Simulation summary

Calculations on interstitial H in LaAcAl2O6 in Fm-3m with r2SCAN yield a binding energy of an extra hydrogen atom to the host lattice of -3.64 eV, a ΔV_rel(H_i) of 5.0 Å³ and a ΔM_tot of the cell on adding one H atom of 0.96 μ_B.

With r2SCAN, we obtain for interstitial H in B4 Re1 W1 in #187 a binding energy of an extra hydrogen atom to the host lattice of -0.54 eV, a ΔV_rel(H_i) of 2.3 Å³ and a ΔM_tot of the cell on adding one H atom of 0.00 μ_B.

With r2SCAN, we obtain for interstitial H in Al3 Ba1 in #141 a binding energy of an extra hydrogen atom to the host lattice of 0.56 eV, a ΔV_rel(H_i) of -0.8 Å³ and a ΔM_tot of the cell on adding one H atom of 0.00 μ_B.

With r2SCAN, we obtain for interstitial H in Mg4 Pr1 Y1 in #129 (remark: 4f moments left out) a binding energy of an extra hydrogen atom to the host lattice of 0.57 eV, a ΔV_rel(H_i) of -0.6 Å³ and a ΔM_tot of the cell on adding one H atom of -0.51 μ_B.

Calculations on interstitial H in C5 Ta4 Ti1 in #87 with r2SCAN yield a binding energy of an extra hydrogen atom to the host lattice of -1.86 eV, a ΔV_rel(H_i) of 3.3 Å³ and a ΔM_tot of the cell on adding one H atom of 0.00 μ_B.

Calculations on interstitial H in Ni2 Pa1 Si2 in #139 with r2SCAN yield a binding energy of an extra hydrogen atom to the host lattice of -0.36 eV, a ΔV_rel(H_i) of 2.3 Å³ and a ΔM_tot of the cell on adding one H atom of 0.00 μ_B.

Calculations on interstitial H in Al9 Ba1 Fe2 in #191 with r2SCAN yield a binding energy of an extra hydrogen atom to the host lattice of 0.30 eV, a ΔV_rel(H_i) of 1.8 Å³ and a ΔM_tot of the cell on adding one H atom of 0.00 μ_B.

With r2SCAN, we obtain for interstitial H in MoSi2-type Zr2Pd in #139 a binding energy of an extra hydrogen atom to the host lattice of 0.74 eV, a ΔV_rel(H_i) of 3.1 Å³ and a ΔM_tot of the cell on adding one H atom of 0.00 μ_B.

Calculations on interstitial H in Ir1 Pd2 Sc3 Sm3 in #189 with r2SCAN (remark: 4f moments left out) yield a binding energy of an extra hydrogen atom to the host lattice of 0.69 eV, a ΔV_rel(H_i) of 2.5 Å³ and a ΔM_tot of the cell on adding one H atom of 0.00 μ_B.

Calculations on interstitial H in β-MgPd3 in #221 with r2SCAN yield a binding energy of an extra hydrogen atom to the host lattice of 0.42 eV, a ΔV_rel(H_i) of 2.8 Å³ and a ΔM_tot of the cell on adding one H atom of 0.00 μ_B.

Calculations on interstitial H in Os1 Si3 Th1 in #107 with r2SCAN yield a binding energy of an extra hydrogen atom to the host lattice of -0.60 eV, a ΔV_rel(H_i) of 2.3 Å³ and a ΔM_tot of the cell on adding one H atom of 0.00 μ_B.

Calculations on interstitial H in Cu2 Gd1 Si2 in #139 with r2SCAN yield a binding energy of an extra hydrogen atom to the host lattice of -0.68 eV, a ΔV_rel(H_i) of 2.4 Å³ and a ΔM_tot of the cell on adding one H atom of 0.00 μ_B.

With r2SCAN, we obtain for interstitial H in GdNiAl4 in Cmcm a binding energy of an extra hydrogen atom to the host lattice of -0.17 eV, a ΔV_rel(H_i) of 3.3 Å³ and a ΔM_tot of the cell on adding one H atom of 0.01 μ_B.

With r2SCAN, we obtain for interstitial H in Ge3 La1 Ni1 in #107 a binding energy of an extra hydrogen atom to the host lattice of -0.83 eV, a ΔV_rel(H_i) of 4.5 Å³ and a ΔM_tot of the cell on adding one H atom of 0.00 μ_B.

Calculations on interstitial H in Pd13 Tl3 in #123 with r2SCAN yield a binding energy of an extra hydrogen atom to the host lattice of 0.48 eV, a ΔV_rel(H_i) of 2.3 Å³ and a ΔM_tot of the cell on adding one H atom of 0.31 μ_B.

Calculations on interstitial H in α-molybdenum diboride with r2SCAN yield a binding energy of an extra hydrogen atom to the host lattice of -1.39 eV, a ΔV_rel(H_i) of 10.7 Å³ and a ΔM_tot of the cell on adding one H atom of 0.00 μ_B.